We ran r2SCAN on r2SCAN+rVV10 geometries on 2H-MoS$_{2}$ (space group P63/mmc) with Sb replacing 1% of the S atoms (3.7×10²⁰ cm⁻³) (layered bulk crystal, periodic neutral dopants, pristine r2SCAN+rVV10 cell, no SOC) (remark: not checked against measurements) and found that its Fermi level below the valence band edge (undoped host with as many holes in rigid bands) is 0.241 eV and its density of states at the Fermi level (undoped host with as many holes in rigid bands) is 2.3e+21 per eV per cm³.
We ran DFT-r2SCAN on Ge (Fd-3m) substitutionally doped with 1.4×10²¹ cm⁻³ Be (3.12 at.%) (periodic dopants in charge state q = 0, undoped lattice parameters from r2SCAN, w/o SOC, CB edge taken as E$_{c}$(L)) (remark: not checked against measurements) and found that its Fermi level below the valence band edge is 0.732 eV and its Fermi level below the conduction band edge is 1.137 eV.
We ran TASK on r2SCAN geometries on InSb (F-43m) with Si on 6.25% of the Sb sites (9.0×10²⁰ cm⁻³) (periodic array of neutral dopants, at the undoped r2SCAN+rVV10 lattice, no spin-orbit coupling) (remark: not checked against measurements) and found that its Fermi level below the valence band edge (undoped host with as many holes in jellium) is 0.322 eV.
When P_Se-substituted γ-InSe (R3m) at an P fraction of 3.12% on the Se site, 5.3×10²⁰ cm⁻³ (bulk layered material, dopants in the neutral charge state, periodically repeated, on the site beside 3 In below the midplane of its layer (along z), pristine-host r2SCAN+rVV10 cell, 3m point symmetry, without SOC) is calculated with LAK on r2SCAN+rVV10 geometries (remark: not checked against measurements; another form is close in energy, and other methods may prefer it), the Fermi level below the valence band edge is 0.274 eV and the Fermi level below the conduction band edge is 1.345 eV.